Simulation summary

According to r2SCAN+rVV10, a zero-bias junction of w-AlN(0001) with Ni-terminated NiSi2(001) on both sides (8 cation planes thick, fluorite-type NiSi2 strained to fit the film, abrupt single-domain model, at the interface that the polarization points toward) (remark: not checked against measurements; an electrode reconstructed) has a density of atomic contacts across the interface between film-side Al and electrode-side Si of 1.3 per nm², a min. contact length (film Al to electrode Si) of 2.76 angstrom and a ⟨d⟩ of Al(film)–Si(electrode) contacts of 2.76 angstrom.